Task: estimate the r2SCAN meta-GGA result for substitutional cobalt on the aluminum site in Y3AlN (space group #221) (1 of 7 replaced).
Answer: ΔE_sub 1.90 eV

Task: estimate the GGA-PBEsol result for Sb substituting for As in Rh2Ni2AsP (space group P4mm) (1 in 4).
Answer: ΔE_sub 0.74 eV

Task: estimate the AM05 result for substitutional cesium on the rubidium site in RbLiTe (space group #129) (1 of 16 replaced) (remark: doubtful: it includes the strain energy of another functional's geometry).
Answer: ΔE_sub 0.01 eV

Task: estimate the r2SCAN meta-GGA result for substitutional tellurium on the selenium site in lithium indium selenide (space group #141) (1 of 16 replaced).
Answer: ΔE_sub 0.81 eV

Task: estimate the HSE06 hybrid DFT result for substitutional phosphorus on the selenium site (next to 1 Sb and 2 Y) in K2YSbSe4 (space group #10) (1 of 16 replaced) (remark: doubtful: it includes the strain energy of another functional's geometry).
Answer: ΔE_sub 2.62 eV

Task: estimate the vdW-DF-C09 result for substitutional strontium on the rubidium site in Rb2MnBr4 (space group #139) (1 of 8 replaced) (remark: doubtful: it includes the strain energy of another functional's geometry).
Answer: ΔE_sub 0.05 eV

Task: estimate the HSE06 hybrid DFT result for substitutional phosphorus on the oxygen site (6-fold site) in orthorhombic La2CoO4 (space group #64) (1 of 16 replaced).
Answer: ΔE_sub 6.64 eV

Q: What does HSE06 hybrid DFT give for substitutional magnesium on the indium site (next to 2 As and 2 Sb) in In3Al3As4Sb2 (space group #3) (1 of 6 replaced) (remark: doubtful)?
A: The ΔE_sub is 0.28 eV.

Task: estimate the GGA-PBEsol result for substitutional tellurium on the antimony site in Th3P4-type Th3Sb4 (1 of 16 replaced) (remark: doubtful).
Answer: ΔE_sub -0.48 eV

Task: estimate the HSE06 hybrid DFT result for substitutional nickel on the zinc site (9-fold site) in Y2PtZn5 (space group #11) (1 of 20 replaced).
Answer: ΔE_sub 0.08 eV

Task: estimate the vdW-DF3-opt1 result for substitutional bismuth on the mercury site (site 1 of 2) in CdHg3Te4 (space group #38) (1 of 12 replaced) (remark: doubtful: it includes the strain energy of another functional's geometry).
Answer: ΔE_sub 0.96 eV

Q: What does PBEsol+D3(BJ) give for substitutional indium on the silver site in Mg13Ag2 (space group #2) (1 of 6 replaced) (remark: doubtful: it includes the strain energy of another functional's geometry)?
A: The ΔE_sub is 0.20 eV.

Q: What does HSE06 hybrid DFT give for substitutional zirconium on the platinum site in half-Heusler TiPtGe (space group #216) (1 of 8 replaced) (remark: doubtful: it includes the strain energy of another functional's geometry)?
A: The ΔE_sub is 6.01 eV.

Q: What does GGA-PBEsol give for substitutional zinc on the aluminum site in InGa2AlP4 (space group #82) (1 of 5 replaced)?
A: The ΔE_sub is 1.33 eV.

Task: estimate the r2SCAN meta-GGA result for substitutional cadmium on the aluminum site in Ni7Al (space group #225) (1 of 4 replaced).
Answer: ΔE_sub 2.45 eV

Task: estimate the HSE06 hybrid DFT result for substitutional palladium on the rhodium site (site 1 of 3) in Sr2Rh4AgSb3 (space group #115) (1 of 16 replaced) (remark: doubtful: it includes the strain energy of another functional's geometry).
Answer: ΔE_sub 0.19 eV

Task: estimate the HSE06 hybrid DFT result for Ga substituting for Ge in IrGe2 (space group Fm-3m) (1 in 16).
Answer: ΔE_sub -0.23 eV

Task: estimate the PET-MAD-S 1.6 (machine-learned potential) result for Ge substituting for Bi in Fr2AgBiI6 (space group Fm-3m) (1 in 4).
Answer: ΔE_sub 0.43 eV

Task: estimate the MS-B86bl result for substitutional nickel on the chromium site in WCr2 (space group #227) (1 of 16 replaced) (remark: doubtful: it includes the strain energy of another functional's geometry).
Answer: ΔE_sub -0.28 eV

Task: estimate the r2SCAN meta-GGA result for substitutional tantalum on the zirconium site (site 1 of 2) in HfZr4C5 (space group #12) (1 of 12 replaced).
Answer: ΔE_sub 0.28 eV

Q: What does vdW-DF2 give for substitutional manganese on the iron site (next to 6 Al and 2 Ga) in Fe4GaAl3 (space group #47) (1 of 16 replaced) (remark: doubtful: it includes the strain energy of another functional's geometry)?
A: The ΔE_sub is 0.03 eV.

Q: What does r2SCAN meta-GGA give for substitutional gallium on the gold site in TiAu4 (space group #12) (1 of 24 replaced)?
A: The ΔE_sub is 0.67 eV.

Task: estimate the optB88-vdW result for substitutional iodine on the selenium site (6-fold site) in Bi3Se4 (space group #166) (1 of 16 replaced) (remark: doubtful: it includes the strain energy of another functional's geometry).
Answer: ΔE_sub 0.51 eV

Q: What does PET-OMAD-S (machine-learned potential) give for substitutional zirconium on the scandium site in ScNb2Al (space group #123) (1 of 8 replaced)?
A: The ΔE_sub is -0.12 eV.